DFT results

low-density amorphous InGaZnO4 (4.75 g/cm³), O atom (neighbours Zn at 1.85 Å (which has 3 O), Zn at 1.93 Å (4 O), In at 2.04 Å (4 O); 2.91 Å from the defect) at an O vacancy (charge 0; the missing O was bonded to 1 In and 1 Ga; nearest metals In at 1.6 Å, Ga at 1.6 Å, In at 3.2 Å, Zn at 3.6 Å and Ga at 3.8 Å) by LAK on r2SCAN geometries (remark: such values missed their lab check; a learned potential made the glass) => C_Q(¹⁷O) 4.79 MHz, asymmetry ηQ of the quadrupole coupling tensor 0.27